{"compound": "melt-quenched amorphous As-Te-Sb (41 at.% Te and 18 at.% Sb, balance As)", "method": "a learned potential", "specific mass [g/cm3]": 5.567, "number density of atoms [atoms/nm³]": 31.94, "average coordination number Z": 2.886}
{"compound": "melt-quenched amorphous aluminum tantalum lanthanum silicon oxide (Ta/(Al+Ta+La+Si) = 0.21, La/(Al+Ta+La+Si) = 0.2, Si/(Al+Ta+La+Si) = 0.09)", "method": "r²SCAN", "remark": "a learned potential made the glass", "calculated electronic band gap taking tail states into account [eV]": 4.06}